compound & symmetry & system & method & remark & result \\
\hline
MgZr2Ti & P4/mmm & neutral Zr-on-Ti antisite, 36-atom cell & PBEsol & - & N(E) within ~0.4 eV of E$_{F}$ 0.931 states/eV per atom \\
trigonal intermetallic Au$_{3}$Ag$_{7}$Ga & P3 & Ni$_\text{Ag}$ (next to 7 Ag, 2 Au and 2 Ga), site fraction 1/21 & r2SCAN & - & N(E) within ~0.4 eV of E$_{F}$ 0.287 states/eV per atom \\
tetragonal intermetallic Pd$_{2}$Au & I4/mmm & Zr$_\text{Au}$, site fraction 1/9 & BEEF-vdW & - & N(E) within ~0.4 eV of E$_{F}$ 0.965 states/eV per atom \\
cubic titanium zinc oxide Ti$_{3}$Zn$_{2}$O & P4$_{1}$32 & Cu$_\text{Zn}$, site fraction 1/8 & PBEsol & - & N(E) within ~0.4 eV of E$_{F}$ 0.831 states/eV per atom \\
monoclinic intermetallic YZn$_{12}$ & C2/m & Ga$_\text{Zn}$ (site 3 of 3), site fraction 1/24 & HSE06 & - & N(E) within ~0.4 eV of E$_{F}$ 0.188 states/eV per atom \\
Sr2Au4GaAl3 & P-4m2 & - & r2SCAN & - & N(E) within ~0.4 eV of E$_{F}$ 0.432 states/eV per atom \\
Ta4Mo3Ir & Pmmm & neutral Mo vacancy (8-fold site), 32-atom cell & PBEsol & - & N(E) within ~0.4 eV of E$_{F}$ 0.604 states/eV per atom \\
monoclinic intermetallic Ca$_{3}$Ga$_{5}$ & P2$_{1}$/m & Zn$_\text{Ga}$ (site 1 of 3), site fraction 1/20 & PBEsol & - & N(E) within ~0.4 eV of E$_{F}$ 0.342 states/eV per atom \\
LaPtGe2 & P21/m & neutral Ge vacancy (4-fold site), 32-atom cell & HSE06 & - & N(E) within ~0.4 eV of E$_{F}$ 0.348 states/eV per atom \\
PtCoO2 & R-3m & Cu substituting for Pt, 1 in 7 & HSE03 & doubtful: the average over energy may be far from the value at the Fermi level itself, and can even change the other way & N(E) within ~0.4 eV of E$_{F}$ 0.066 states/eV per atom \\
Au12In3Sb & Fmm2 & - & r2SCAN & - & N(E) within ~0.4 eV of E$_{F}$ 0.281 states/eV per atom \\
tetragonal intermetallic NpPd$_{5}$Al$_{2}$ & I4/mmm & - & r2SCAN & not the ground state & N(E) within ~0.4 eV of E$_{F}$ 0.582 states/eV per atom; spin polarization near the Fermi level 58.62 %; highest spin moment of any atom 3.609 μ_B \\
tetragonal intermetallic Mg$_{2}$NiGa$_{8}$ & P4/mmm & - & r2SCAN & - & N(E) within ~0.4 eV of E$_{F}$ 0.335 states/eV per atom \\
rhombohedral platinum silver fluoride PtAgF$_{6}$ & R-3 & - & HSE06 & - & N(E) within ~0.4 eV of E$_{F}$ 0.577 states/eV per atom \\
tetragonal titanium selenide Ti$_{5}$Se$_{4}$ & I4/m & Fe$_\text{Ti}$ (12-fold site), site fraction 1/15 & r2SCAN & - & N(E) within ~0.4 eV of E$_{F}$ 0.668 states/eV per atom; spin polarization near the Fermi level -1.25 %; net magnetic moment of the simulation cell (spin only) 1.717 μ_B; highest spin moment of any atom 2.646 μ_B \\
rhombohedral RuCo$_{3}$Ge$_{3}$Si & R3 & neutral Ge$_\text{Ru}$, 32-atom simulation cell & vdW-DF2 & - & N(E) within ~0.4 eV of E$_{F}$ 0.504 states/eV per atom; net magnetic moment of the simulation cell (spin only) 0.002 μ_B; highest spin moment of any atom 0.000 μ_B \\